First-principles data

Formula & Space group & Case & Functional & Density of states within about 0.4 eV of the Fermi energy [states/eV per atom] \\
\hline
tetragonal Ba4GeP & #123 & point defect C_P, sublattice concentration 1/4 & DFT (r2SCAN) & 0.492 \\